Formula  Case  Theory  Remark  Total electron-impact ionization cross section Q_ion(100 eV) [Å²]  Total electron-impact ionization cross section Q_ion(200 eV) [Å²]  Total electron-impact ionization cross section Q_ion(500 eV) [Å²]  Total electron-impact ionization cross section Q_ion(1000 eV) [Å²]
gaseous TiCl2(OH)2  name: dichlorodihydroxotitanium  binary-encounter-Bethe (BEB) theory on Hartree-Fock orbitals with an ωB97M-V threshold  not checked against measurements; Hartree-Fock's electronic state may differ from DFT's  12.1  9.91  5.98  3.67